Calculated properties

DFT-PBEsol predicts that Ru6Cu2IrCo6 in Cm, No. 8 (uniaxially strained by +1.6% along [001]) (remark: not the ground state) has a density of states within about 0.4 eV of the Fermi level of 1.347 states/eV per atom, a spin polarisation near the Fermi level of -12.93 %, a largest spin moment on one atom of 1.420 μB, an energy relative to the unstrained cell of 3.831 meV/atom and a uniaxial stress, positive in tension of 6.267 GPa. r2SCAN+D3(BJ) gives Au2ClF3 in C2, No. 5 (C2-type order, 50% pairs of dissimilar atoms) a density of states within about 0.4 eV of the Fermi level of 0.385 states/eV per atom. DFT-r2SCAN gives Ru4AgPt3Al8 in I4/mmm, No. 139 a density of states within about 0.4 eV of the Fermi level of 0.276 states/eV per atom. DFT-PBEsol gives LuFeNO in P4/mmm (spins parallel) a density of states within about 0.4 eV of the Fermi level of 0.611 states/eV per atom, a spin polarisation near the Fermi level of -74.11 % and a largest spin moment on one atom of 3.215 μB. DFT-PBEsol gives Ta5Ga3 in I4/mcm a density of states within about 0.4 eV of the Fermi level of 0.584 states/eV per atom. rev-vdW-DF2 gives TiPt3S8 in P-3m1, No. 164 a density of states within about 0.4 eV of the Fermi level of 0.207 states/eV per atom. MS0 gives WCrSi4C6 in P3m1, No. 156 (+0.8% (0001) biaxial strain) a density of states within about 0.4 eV of the Fermi level of 0.184 states/eV per atom, a spin polarisation near the Fermi level of 13.48 % and a largest spin moment on one atom of 2.129 μB. SOGGA predicts that ZrSn3S7Te in P3m1, No. 156 has a density of states within about 0.4 eV of the Fermi level of 0.197 states/eV per atom.